Simulation summary

Calculations on ScSbO₄ [Pnc2] with DFT (r2SCAN) yield a proportion of the positive part of the thermal expansion coefficient α at 300 K cancelled by phonons with Grüneisen parameter γ < 0, from the r2SCAN functional of 5 % and a direction-averaged CLTE at 300 K (full QHA with r2SCAN) of 4.3 ×10⁻⁶ K⁻¹.
With DFT (r2SCAN), we obtain for CuNb₃O₈ [P2₁/c] a proportion of the positive part of the thermal expansion coefficient α at 300 K cancelled by phonons with Grüneisen parameter γ < 0, from the r2SCAN functional of 1 % and a direction-averaged CLTE at 300 K (full QHA with r2SCAN) of 10.4 ×10⁻⁶ K⁻¹.
With r2SCAN+rVV10, we obtain for LiBiSe₂ [P3̄m1] a proportion of the positive part of the thermal expansion coefficient α at 300 K cancelled by phonons with Grüneisen parameter γ < 0, from the r2SCAN functional of 0.00 % and a tensile modulus × squared mean CLTE (300 K, r2SCAN with dispersion correction) of 49.9 J/(m³ K²).
Calculations on NaLi4F5 [R-3m] with DFT (r2SCAN) yield a proportion of the positive part of the thermal expansion coefficient α at 300 K cancelled by phonons with Grüneisen parameter γ < 0, from the r2SCAN functional of 0.00 %.
Calculations on MgZrO₃ [R3c] with DFT (r2SCAN) yield a proportion of the positive part of the thermal expansion coefficient α at 300 K cancelled by phonons with Grüneisen parameter γ < 0, from the r2SCAN functional of 1 % and a direction-averaged CLTE at 300 K (full QHA with r2SCAN) of 8.1 ×10⁻⁶ K⁻¹.
With DFT (r2SCAN), we obtain for elpasolite-type K2LiFeF6 [Fm-3m] a proportion of the positive part of the thermal expansion coefficient α at 300 K cancelled by phonons with Grüneisen parameter γ < 0, from the r2SCAN functional of 0.00 %.
Calculations on LiN3 [C2/m] with DFT (r2SCAN) yield a proportion of the positive part of the thermal expansion coefficient α at 300 K cancelled by phonons with Grüneisen parameter γ < 0, from the r2SCAN functional of 0.00 % and a product of the modulus of elasticity E and the squared mean coefficient of linear thermal expansion at 300 K from r²SCAN of 101.4 J/(m³ K²).
With DFT (r2SCAN), we obtain for spinel MgRh₂O₄ a proportion of the positive part of the thermal expansion coefficient α at 300 K cancelled by phonons with Grüneisen parameter γ < 0, from the r2SCAN functional of 7 % and a direction-averaged CLTE at 300 K (full QHA with r2SCAN) of 4.6 ×10⁻⁶ K⁻¹.
Calculations on TmZr₃ [P6₃/mmc] with DFT (r2SCAN) yield a proportion of the positive part of the thermal expansion coefficient α at 300 K cancelled by phonons with Grüneisen parameter γ < 0, from the r2SCAN functional of 0.00 % and a direction-averaged CLTE at 300 K (full QHA with r2SCAN) of 7.1 ×10⁻⁶ K⁻¹.
With DFT (r2SCAN), we obtain for YIn₂ [I4₁/amd] a proportion of the positive part of the thermal expansion coefficient α at 300 K cancelled by phonons with Grüneisen parameter γ < 0, from the r2SCAN functional of 0.00 %, a direction-averaged CLTE at 300 K (full QHA with r2SCAN) of 18.0 ×10⁻⁶ K⁻¹ and an abs(mean α_L(300–1000 K) − 8 × 10⁻⁶/K) by r²SCAN of 8.8 ×10⁻⁶ K⁻¹.